DFT results

compound & space group & case & functional & remark & result \\
\hline
baddeleyite-type HfO2 & - & C-on-O substitution (C(O)), charge +1, spin 1/2, on the O site with 3 Hf at a mean 2.08 Å, about C1 symmetry, nucleus: Hf with 6 O at 2.07 to 2.25 Å and 1 C at 2.20 Å, 2.2 Å from the atom with the most spin & HSE06 & - & spin density integrated over the atom's Voronoi cell 0.017 electrons; Nd↑ − Nd↓ in the atom's PAW sphere 0.010 electrons \\
alpha-quartz SiO2 & P3221 & C on Si's site next to interstitial O, charge +1, spin 1/2, about C1 symmetry, nucleus: Si with 4 O at 1.61 to 1.62 Å, 3.75 Å from the atom with the most spin & DD-PBE0 on HSE06 geometries & - & spin density integrated over the atom's Voronoi cell 0.000 electrons \\
diamond cubic Si & Fd-3m, No. 227 & Mn on a lattice site (Mn(Si)), charge 0, spin 3/2, about C3v symmetry, nucleus: Si with 3 Si at 2.33 to 2.36 Å and 1 Mn at 2.48 Å, 2.48 Å from the atom with the most spin, mean of 3 alike & DD-PBE0 on HSE06 geometries & may be spin-contaminated & spin density integrated over the atom's Voronoi cell -0.161 electrons \\
corundum (Al2O3) & - & Si-H pair (Si(Al)–H(i)), charge +1, spin 1/2, about C1 symmetry, nucleus: Si with 6 O at 1.76 to 1.88 Å, part of the defect, 3.61 Å from the atom with the most spin & HSE06 & this charge is never the stable one & spin density integrated over the atom's Voronoi cell 0.003 electrons; l = 0 projected spin population in the atom's PAW sphere 0.001 electrons; PAW-sphere p spin population of the atom 0.001 electrons; Nd↑ − Nd↓ in the atom's PAW sphere 0.001 electrons \\
4H-SiC & P63mc & N on C's site next to interstitial O, 4H polytype, charge 0, spin 1/2, on the quasi-cubic site of C, about Cs symmetry, nucleus: Si with 1 N at 1.81 Å and 3 C at 1.87 Å, 2.73 Å from the atom with the most spin & PBEsol on HSE06 geometries & this charge is never the stable one & spin density integrated over the atom's Voronoi cell 0.054 electrons \\
zinc-blende GeSi & F-43m, No. 216 & vacancy-vacancy pair (V(Ge)–V(Si)), an ordered alloy, charge -2, spin 1, about Cs symmetry, nucleus: Si with 3 Ge at 2.47 to 2.62 Å and 2 Si at 2.77 to 2.79 Å, 4.33 Å from the atom with the most spin & PBEsol on HSE06 geometries & not a gapped ground state in this method & spin density integrated over the atom's Voronoi cell 0.045 electrons \\
β-N4Si3 & - & C-vacancy pair (C(Si)–V(N)), charge 0, spin 1/2, on the N site with 3 Si at a mean 1.73 Å, about Cs symmetry, nucleus: Si with 3 N at 1.75 to 1.77 Å, 3.28 Å from the atom with the most spin & PBEsol on HSE06 geometries & - & spin density integrated over the atom's Voronoi cell 0.016 electrons \\